Calculated properties

At the DFT (r2SCAN) level, a neutral Pd-site vacancy (V_Pd) (4-fold site) in Ba2Pd3AgSb4 [P-4m2] (30-atom host supercell, chemical potentials taken from the elemental phases) shows a formation energy of 0.9 eV.

According to DFT (LDA), a neutral In-on-Cu antisite (site 1 of 2) in Cu6InGa [P-6m2] (24-atom cell, from the pure elements) (remark: doubtful: it includes the strain energy of another functional's geometry) has a formation energy of 0.6 eV.

At the SOGGA level, neutral C in an interstitial position (C_i) in CaCu7O12 [Im-3] (40-atom host supercell, chemical potentials taken from the elemental phases) (remark: doubtful: it includes the strain energy of another functional's geometry) shows a formation energy of -1.1 eV.

At the rev-vdW-DF2 level, a neutral Ag-on-Au antisite defect (Ag_Au) (site 2 of 2) in Au6AgSn [P-6m2] (24-atom host supercell, chemical potentials taken from the elemental phases) (remark: doubtful: it includes the strain energy of another functional's geometry) shows a formation energy of -0.1 eV.

According to r2SCAN+rVV10+SOC, a neutral S-site vacancy (V_S) (next to 2 Ca and 4 Pb) in CaPb4S5 [I4/m] (40-atom host supercell, chemical potentials taken from the elemental phases) (remark: doubtful: it includes the strain energy of another functional's geometry) has a formation energy of 3.1 eV.

According to DFT-PBEsol, a neutral S-site vacancy (V_S) (site 1 of 2) in Y8C3NS4 [R-3m] (32-atom host supercell, chemical potentials taken from the elemental phases) has a formation energy of 4.7 eV.

At the HSE06+D3(BJ) level, a neutral W-site vacancy (V_W) (site 3 of 3) in W3MoSe7Te [Pm] (24-atom host supercell, chemical potentials taken from the elemental phases) (remark: doubtful: it includes the strain energy of another functional's geometry) shows a formation energy of 5.4 eV.

According to hybrid DFT (HSE06), a neutral Ru-on-Cu antisite defect (Ru_Cu) (4-fold site) in RuCu2O5 [C2/m] (32-atom host supercell, chemical potentials taken from the elemental phases) (remark: doubtful: it includes the strain energy of another functional's geometry) has a formation energy of -0.9 eV.

At the SevenNet-0 (machine-learned potential) level, a neutral Si-site vacancy (V_Si) (next to 2 Ge and 2 Si) in Si4Ge3Sn [Cmm2] (32-atom host supercell, chemical potentials taken from the elemental phases) shows a formation energy of 1.7 eV.

At the DFT (r2SCAN) level, a neutral Al-on-As antisite defect (Al_As) (site 2 of 4) in In4Al3As4Sb3 [Cm] (42-atom host supercell, chemical potentials taken from the elemental phases) shows a formation energy of 2.4 eV.

According to DFT (r2SCAN), a neutral In vacancy (next to 4 In and 8 Sn) in In3Sn5 [Pmmm] (32-atom cell, Sn-rich) (remark: doubtful: it includes the strain energy of another functional's geometry) has a formation energy of 0.5 eV.

According to r2SCAN+rVV10, a neutral Ni-site vacancy (V_Ni) (site 2 of 2) in Ni2CuIn [I-4m2] (32-atom host supercell, chemical potentials taken from the elemental phases) has a formation energy of 0.5 eV.

At the DFT (r2SCAN) level, a neutral Ga interstitial (Ga_i) in MgGa3 [Pm-3m] (32-atom supercell, Ga-rich conditions) shows a formation energy of 0.7 eV.

According to DFT (r2SCAN), a neutral Ga-on-Mo antisite in HfMoGa6 [P4/mmm] (32-atom cell, from the pure elements) has a formation energy of 1.6 eV.

At the r2SCAN+rVV10 level, a neutral Fe-on-Cl antisite defect (Fe_Cl) (1-fold site) in iron(IV) chloride [Cmmm] (30-atom supercell, Cl-rich conditions) shows a formation energy of 2.0 eV.

According to DFT-PBEsol, a neutral Te-on-In antisite defect (Te_In) in Ni2InTe [Pbcm] (32-atom host supercell, chemical potentials taken from the elemental phases) has a formation energy of -0.3 eV.

At the DFT-PBEsol level, a neutral P interstitial (P_i) in Y4P3Se [I4/mmm] (32-atom host supercell, chemical potentials taken from the elemental phases) shows a formation energy of 3.1 eV.

According to DFT-PBEsol, a neutral Zn-site vacancy (V_Zn) (13-fold site) in BaLa2Zn3 [P4/mmm] (24-atom host supercell, chemical potentials taken from the elemental phases) has a formation energy of 0.8 eV.

According to optB88-vdW, a neutral Ga-on-Al antisite in Ba2GaAl [R3m] (28-atom cell, from the pure elements) (remark: doubtful: it includes the strain energy of another functional's geometry) has a formation energy of -0.2 eV.

At the DFT-PBEsol level, a neutral Cs interstitial (Cs_i) in CsCuSe [Cmcm] (36-atom host supercell, chemical potentials taken from the elemental phases) shows a formation energy of 0.8 eV.

At the DFT (r2SCAN) level, a neutral Si-on-Ge antisite defect (Si_Ge) in Ni5GeSi [P4/mmm] (28-atom host supercell, chemical potentials taken from the elemental phases) shows a formation energy of -0.7 eV.

At the DFT (r2SCAN) level, a neutral Mo-site vacancy (V_Mo) (next to 12 Fe, 3 Mo and 1 Sc) in ScMo3Fe8 [P3m1] (36-atom host supercell, chemical potentials taken from the elemental phases) (remark: doubtful) shows a formation energy of 3.3 eV.

At the DFT (r2SCAN) level, a neutral N-site vacancy (V_N) (site 2 of 2) in Y2ScZr3N6 [C2/m] (36-atom host supercell, chemical potentials taken from the elemental phases) shows a formation energy of 4.1 eV.

At the SCAN+rVV10 level, a neutral Mo vacancy (site 3 of 3) in WMo3S2Se6 [Pm] (24-atom cell, from the pure elements) (remark: doubtful: it includes the strain energy of another functional's geometry) shows a formation energy of 5.5 eV.